Simulation summary

r2SCAN run on hexagonal TaN (tantalum(III) nitride) in P-6m2, hexagonal, suspended (10-10)-oriented film, 0.76 nm in thickness,, 6 atomic planes, top and bottom surfaces differ, upper one terminated by Ta finished: relaxed interlayer spacing (layers 1 and 2 from the top) = 0.858 Å, relaxed interlayer spacing (layers 2 and 3 from the top) = 1.686 Å, relaxed interlayer spacing (layers 3 and 4 from the top) = 0.850 Å
transition-state theory on rev-vdW-DF2//r2SCAN+rVV10 run on bare Ru(0001), bis(ethylcyclopentadienyl)ruthenium adsorbed on a full inhibitor layer of aniline (bound by aniline → C6H6N* + ½ H2; 1.9 per nm²), 1.57 nm² cell, gas at 10 Pa (remark: not checked against measurements; with estimated vibrations) finished: log10 of the equilibrium fractional coverage by the intact molecule, ignoring reactions (250 °C) = -6.9
RPBE ΔSCF on r2SCAN+rVV10 geometries run on pristine copper (111) substrate, Cl atom (bonded to 3 Cu of the surface) of reacted ClF (split into F (on Cu) and Cl (on Cu)), adsorbed at an areal density of 1.14/nm² (remark: its lab check passed, but had no case like this; other products may be lower) finished: core-level Cl 2p3/2 binding energy (from the Fermi level, calibrated to one measured line) = 198.37 eV
DD-PBE0 on HSE06 geometries run on diamond cubic Si in Fd-3m, Te on Si's site next to a vacancy of Si, charge +1, spin 1/2, about Cs symmetry, nucleus: Te with 3 Si at 2.59 to 2.60 Å, part of the defect, 3.74 Å from the atom with the most spin finished: net spin on the atom (in its Voronoi cell) = 0.012 electrons
r2SCAN run on P impurity at the Σ9 (114)[1-10] symmetric tilt grain boundary in face-centered cubic Rh, one impurity atom per 1.23 nm² (remark: only its sign was checked against measurements; the host has moments that may be an artifact; the fracture surfaces are metastable) finished: Rice-Wang change in the work of separation per solute atom (negative if embrittling) (solute at its most stable site on either fracture surface) = -1.65 eV, change in the work of separation per area (solute at its most stable site on either fracture surface) = -0.22 J/m²
HSE06 ΔSCF on r2SCAN+rVV10 geometries run on hydroxylated m-HfO2(-111) with terminal and bridging OH coverages of 2.3 and 2.3 nm⁻², C atom (bonded to 3 H and S) of intact adsorbed MeSO3H, adsorbed at an areal density of 0.76/nm² (remark: its lab check passed, but had no case like this; at best metastable, as a reacted form is lower) finished: core-level C 1s binding energy (from the vacuum level of the adsorbate-free surface, calibrated to one measured line) = 292.33 eV
transition-state theory on HSE06-D3(BJ)//r2SCAN+rVV10 run on Cu2O(100) with 5.6 bridging OH per 100 Å² (model for the native oxide on copper), reaction Hf(OtBu)4 → Hf(OtBu)3* + OtBu* (with further changes of bonds; Hf(OtBu)4 = tetrakis(tert-butoxo)hafnium), lateral cell area 1.43 nm², under 10 Pa of gas (remark: r2SCAN+rVV10 missed its lab check on sticking probabilities; crowded by its periodic images; includes a rearrangement of the surface; other bonds change too; the product can fall back, so it assumes a further step that takes 1 s; with estimated vibrations) finished: log10 of the net rate per site in s⁻¹, ignoring competing reactions (150 °C) = -0.9, log10 of the net rate per site in s⁻¹, ignoring competing reactions (250 °C) = -4.4, log10 of the net rate per site in s⁻¹, ignoring competing reactions (350 °C) = -6.8, log10 of the net rate per site in s⁻¹, ignoring competing reactions (450 °C) = -8.5
RPA@PBEsol//r2SCAN+rVV10 run on HF on O-precovered Mo(110) (half monolayer, threefold hollows, 2×1 periodicity), molecular adsorption, coverage 0.89 nm⁻² (remark: not checked against measurements; at best metastable, as a reacted form is lower in r2SCAN+rVV10) finished: adsorption energy (negative if bound) = -0.24 eV
rev-vdW-DF2 run on bare AlN(10-10), band of the Si-N stretch of N bonded to three Al and Si (mixed with the skeletal bend at Al bonded to four N; one mode per cell) at the reacting site after the step SiMe3(NMe2) → SiMe3* + NMe2*, 0.9 nm² per periodic cell (remark: the product may have lower forms) finished: mean length of the stretching bonds = 1.790 Å
rev-vdW-DF2 run on CH3CH2C* → CH3CHC* + H* step on the Al-terminated γ-TiAl(110) slab finished: C-H distance in the transition state (breaking bond) = 1.53 Å, magnitude of the transition state's imaginary frequency (rigid slab) = 996 cm-1, net Bader charge on the adsorbate in the transition state = -2.07 e, zero-point correction to the forward barrier = -0.16 eV
r2SCAN run on Ga-Zn-O in the amorphous phase (Ga:Zn at. ratio 1:1), Ga atom (bonded to 5 O; 3.48 Å from the defect) at an O vacancy holding one H (charge +1; as H on metal; the missing O was bonded to 3 Ga; nearest metals Ga at 1.7 Å, Ga at 2.0 Å, Ga at 2.7 Å, Zn at 3.2 Å and Zn at 3.2 Å) (remark: not checked against measurements; a learned potential made the glass; without the cell's charged background, about 0.2 eV higher per unit of positive charge; with the core hole its sign may differ) finished: initial-state Ga 1s binding-energy shift (relative to its element's mean in the defect-free film) = 0.23 eV, initial-state Ga 1s binding-energy shift (relative to the same atom without the defect) = -0.04 eV
rev-vdW-DF2 run on CHCHCCCHCHCC adsorbed on Al/Ir-terminated IrAl(110) finished: net Bader charge on the adsorbate = -2.25 e, work function change on adsorption (one adsorbate per 1.02 nm²) = -0.75 eV, highest harmonic wavenumber of the adsorbate = 3077 cm-1
LAK ΔSCF on r2SCAN geometries run on Ga-Zn-O in the amorphous phase (Ga:Zn at. ratio 1:5), O atom (of those within 4 Å) whose 1s level changes most at an O vacancy (charge 0) (remark: not checked against measurements; a learned potential made the glass) finished: core-level O 1s binding-energy shift (relative to its element's mean in the defect-free film, mean over 8 sites) = -0.28 eV, core-level O 1s binding-energy shift (relative to its element's mean in the defect-free film, lowest of 8 sites) = -0.84 eV, core-level O 1s binding-energy shift (relative to its element's mean in the defect-free film, highest of 8 sites) = 0.32 eV, scatter (1σ) of the core-level O 1s binding-energy shift (over 8 sites) = 0.39 eV
r2SCAN+rVV10 run on fluorinated α-Al2O3(0001), with 15.3 bridging F per nm², etch step *AlF3 + *O + HF(g) + H2O(g) → *AlF3-F + *O-H + H2O(g) (HF splitting its H-F bond over AlF3 and O, with H2O as the proton's relay), A_cell = 1.37 nm² (remark: a surface atom is also pulled from its site) finished: length of the new Al-F bond in the product = 1.62 Å, length of the new O-H bond in the product = 0.98 Å
scalar-relativistic r2SCAN run on isolated neutral He–Li atom pair, lowest-lying state found, unrestricted orbitals finished: expectation value of S² (0.25 Å apart) = 0.75, expectation value of S² (0.3 Å apart) = 0.75, expectation value of S² (0.35 Å apart) = 0.75, expectation value of S² (0.4 Å apart) = 0.75, expectation value of S² (0.45 Å apart) = 0.75, expectation value of S² (0.5 Å apart) = 0.75
harmonic transition-state theory on r2SCAN+rVV10//rev-vdW-DF2 run on the reaction Ni(CH2CHCH2)2* + H* → Ni(CH2CHCH2)* + CH3CHCH2* on Si-terminated NiSi2(111) (remark: the same calculation in rev-vdW-DF2 missed its lab check on barriers; the saddle is only one stage's, and another may be higher; DFT didn't follow the whole path) finished: log10 of the forward rate constant in s⁻¹ (200 °C, per site at unit coverages) = 4.5, log10 of the forward rate constant in s⁻¹ (300 °C, per site at unit coverages) = 6.2, log10 of the forward rate constant in s⁻¹ (400 °C, per site at unit coverages) = 7.3, log10 of the backward rate constant in s⁻¹ (300 °C, per site at unit coverages) = 1.0
PBEsol run on 6-atom tungsten nucleus on α-cristobalite SiO2(101) bearing 4.9 single (non-geminal) silanols per nm², lowest total energy among the structures sampled, no cluster-surface reaction (remark: the same calculation in r2SCAN+rVV10 missed its lab check; may include a change of the surface itself; rests on an intact structure that is metastable against reacting with the surface) finished: binding energy per atom against isolated adatoms (positive if bound) = 5.21 eV, energy per atom relative to the bulk metal = 3.44 eV, binding energy per atom against free atoms (positive if bound) = 5.71 eV, energy to split into adsorbed clusters of 3 and 3 atoms = 8.66 eV
r2SCAN run on NbC in Fm-3m, W migration by the vacancy mechanism, on Nb's site, paired with a vacancy of Nb finished: Bader charge of W (in the lowest state) = 1.75 e, magnetic moment of W (in the lowest state) = 0.0 μB, relaxation volume (in the lowest state) = -5.2 Å³, shortest W-C distance (in the lowest state) = 2.10 Å
r2SCAN+rVV10//rev-vdW-DF2 run on reaction TaH2Cp2* → TaHCp2* + H* on Si-terminated TaSi2(10-12) (remark: this method puts whole depositions too far uphill) finished: reaction energy (each species adsorbed separately) = 0.08 eV
a collision-limit estimate on CCSD(T)//PBE0-D3(BJ) run on gas-phase reaction SnH3(NHMe) → SnH3 + NHMe (remark: not checked against measurements) finished: log10 of an upper bound on the high-pressure rate constant in s⁻¹ (200 °C) = -12.8, log10 of an upper bound on the high-pressure rate constant in s⁻¹ (300 °C) = -7.4, log10 of an upper bound on the high-pressure rate constant in s⁻¹ (400 °C) = -3.7
r2SCAN run on Ca-substituted polar orthorhombic HfO2 with Ca on 3.12% of cation sites and 1.56% of the O sites vacant to compensate it, -3% biaxially strained (111) film, disorder represented by a single Hf31CaO63 SQS, concerted polarization flip along the tetragonal pathway (remark: not checked against measurements; the tetragonal structure is no minimum here, so the path may pass by others) finished: switching barrier = 42.2 meV per formula unit, energy of the reversed state relative to the start, with the dopants left in place = 26.5 meV per formula unit, spontaneous polarization (half the charge switched along c) = 52.0 μC/cm²
HSE06-D3(BJ) on r2SCAN+rVV10 geometries run on 5L-MoSe2 (AbA BcB CaC AbA BcB), anion positions in capital letters, lowest atomic plane first (remark: not checked against measurements) finished: electrostatic potential step (vacuum above minus below) = -190.9 mV, out-of-plane 2D polarization (positive upward) = -1.690 pC/m
PBEsol run on B solute at the fcc Ir Σ7 (321)[-111] STGB, solute coverage 1.21 atoms/nm² (remark: the same calculation in r2SCAN missed its lab check) finished: segregation energy from its most stable site in bulk Ir (negative if bound) (most stable site) = -1.86 eV
LDA run on layered hexagonal (held flat) AlN with Er on 16.7% of the cation sites, stress-free, one quasi-random Al40Er8N48 cell (remark: not checked against measurements) finished: energy relative to the wurtzite phase = 185.6 meV per formula unit
r2SCAN+rVV10 run on bare Ge(100), with buckled dimers (p(2×2)), surface Ge atom (bonded to 3 Ge, and to O of the adsorbate; 0.7 Å below the adsorbate-free surface's top heavy atom) beside intact adsorbed acetic acid, coverage 0.78 per nm² finished: shortest bond length Ge-Ge = 2.46 Å, longest bond length Ge-Ge = 2.57 Å, bond length Ge-O (to the adsorbate) = 2.04 Å
r2SCAN+rVV10 run on Be-doped rocksalt AlN with 6.25% cation substitution and charge-compensating vacancies on 2.08% of the nitrogen sites, 0 GPa, Al45Be3N47 quasirandom supercell, single configuration (remark: this method missed its lab check) finished: energy relative to the wurtzite phase = 280.5 meV per formula unit
RPBE//r2SCAN+rVV10 run on bare bixbyite Sc2O3(111), reaction Sc(acac)3* + 3 H* (on O) → Sc vacancy holding 3 H + Sc(acac)3(g) at a top Sc atom (originally bonded to 5 O), 1.67 nm² cell (remark: not checked against measurements; a state may be metastable; the last uptake includes an O atom's return to its site) finished: desorption energy of the etch product = -0.30 eV
CCSD(T) with measured sublimation enthalpies and rev-vdW-DF2's formation energy of the solid run on net deposition reaction MoF5 (g) + 13⁄8 Si2H6 (g) -> MoSi2 (s) + 5⁄4 SiF4 (g) + 39⁄8 H2 (g) finished: reaction enthalpy at 298 K = -10.21 eV
ωB97M-V/SMD//B3LYP-D4 run on second transition state in the aqueous cleavage of the Ge-O bond of Ge(OH)3-OH by F⁻, 3 further explicit waters, etchant at 1 mol/L, associative path; at this point: 2 H transfers finished: Ge-O Wiberg bond order (bond to the leaving group) = 0.43, intrinsic atomic orbital charge on the central Ge = 1.76 e, intrinsic atomic orbital charge on the leaving O = -0.73 e
HSE06 + transition-state theory with a kT/h prefactor run on a Si dangling bond (backed by two Si and one O) near the interface of HfSiO4 on Si(001), 0.6 Å into the Si from interface 2, the lower (001) face of Si against HfSiO4, total charge 0, reaction: Si• + HF → Si-F + H (remark: one path at one site in one model; the released atom ends up bonded, not free; an end point may not be fully relaxed; more than one step, with one saddle converged; not checked against measurements) finished: log10 of the zero-point-corrected reverse rate per second (at 125 °C) = -10.1, log10 of the zero-point-corrected reverse rate per second (at 400 °C) = -0.5
RPBE//rev-vdW-DF2 run on Ta(C2H4)I4* → TaI4* + C2H4* on Al-terminated Al3Ta(110) finished: activation barrier from the adsorbed reactant = 0.25 eV
scalar-relativistic r2SCAN run on an isolated pair of neutral Zr and Pd atoms, lowest electronic state found, positive if the Pd end is positive finished: dipole moment (0.3 Å apart) = 2.35 D, dipole moment (0.35 Å apart) = -1.64 D, dipole moment (0.4 Å apart) = 1.06 D, dipole moment (0.45 Å apart) = -1.94 D, dipole moment (0.5 Å apart) = -2.57 D, dipole moment (0.6 Å apart) = -3.84 D